{"formula": "tetragonal GeSY", "sg": "I4/mmm", "xc": "PBEsol", "density of states within about 0.2 eV of the Fermi level [states/eV per atom]": 0.330, "shear modulus (Hill average) [GPa]": 55.10, "Young's modulus (Hill average) [GPa]": 136.6, "elastic constant C11 [GPa]": 179.5, "elastic constant C12 [GPa]": 67.00, "elastic constant C13 [GPa]": 37.58}
{"formula": "monoclinic Rb2Te5", "sg": "C2/m", "case": "neutral native Rb interstitial, calculated in a cell of 28 atoms", "xc": "r2SCAN", "largest shift of a host atom [Å]": 2.470}
{"formula": "Zr6MnIn2", "sg": "P-62m", "case": "neutral In vacancy, 27-atom cell, from the pure elements", "xc": "r2SCAN", "formation energy [eV]": 2.98}
{"formula": "rhombohedral Al2C3HfTi4", "sg": "R-3m", "xc": "r2SCAN+SOC", "density of states within about 0.4 eV of the Fermi level [states/eV per atom]": 0.315}
{"formula": "cubic Ir7Nb", "sg": "Fm-3m", "case": "neutral Ir vacancy (next to 12 Ir), 32-atom supercell, Ir-rich conditions", "xc": "r2SCAN+SOC", "remark": "doubtful", "formation energy [eV]": 1.89}
{"formula": "tetragonal BaPd2SbSn", "sg": "P4/nmm", "case": "neutral Sb vacancy, pure-element reservoirs, 30-atom supercell", "xc": "PBEsol", "remark": "doubtful", "formation energy [eV]": 2.55}
{"formula": "orthorhombic AgLa2Mg4Rh", "sg": "Amm2", "case": "substitutional Y on the La site (13-fold site), 1/8 substitution", "xc": "r2SCAN+SOC", "remark": "doubtful: it includes the strain energy of another functional's geometry", "substitution energy [eV]": 0.09}
{"formula": "monoclinic IrO4Sc(001) surface", "sg": "P21/c", "case": "7.0 Å thick layer", "xc": "r2SCAN", "mean distance to the nearest neighbour [Å]": 1.927, "distance between the film's outermost nuclei [Å]": 6.042, "shortest distance between two atoms [Å]": 1.830}
{"formula": "GaAl7P3As5", "sg": "Pm", "case": "Cd substituting for Al (site 6 of 7), 1 in 14", "xc": "r2SCAN+D3(BJ)-ATM", "substitution energy [eV]": 1.85}
{"formula": "NiAs-type BaO", "sg": "P63/mmc", "case": "substitutional Lu on the Ba site, 1/18 substitution", "xc": "PBEsol", "remark": "doubtful", "net spin moment of the cell [μB]": 0.207, "largest spin moment on one atom [μB]": 0.006}
{"formula": "Sn3Ge2Si", "sg": "I-4m2", "xc": "PBEsol", "formation energy [eV per atom]": 0.07}
{"formula": "monoclinic Ca2Cu4Ga2La(110) surface", "sg": "C2/m", "case": "7.8 Å thick layer", "xc": "vdW-DF-C09", "remark": "doubtful: it includes the strain energy of another functional's geometry", "surface energy [J/m²]": 1.42}
{"formula": "rhombohedral HfS6Zr2", "sg": "R-3", "case": "ultrathin sheet, 1 monolayer", "xc": "r2SCAN+rVV10", "theoretical smallest direct gap [eV]": 2.006}
{"formula": "hexagonal AuGaZr(11-20) surface", "sg": "P-6m2", "case": "8.7 Å thick layer", "xc": "HISS", "theoretical band gap [eV]": 0.00}
{"formula": "tetragonal AsPd4", "sg": "P-421c", "xc": "r2SCAN", "lattice constant a [Å]": 5.207, "lattice constant c [Å]": 5.712, "density [g/cm³]": 10.73, "mean distance to the nearest neighbour [Å]": 2.463, "shortest distance between two atoms [Å]": 2.463}
{"formula": "Ni5Cu7", "sg": "P3m1", "case": "Mn substituting for Cu (site 6 of 7), 14.3% Mn", "xc": "PBEsol", "density of states within about 0.4 eV of the Fermi level [states/eV per atom]": 1.083, "spin polarisation near the Fermi level [%]": -28.70, "net spin moment of the cell [μB]": 4.058, "largest spin moment on one atom [μB]": 1.776}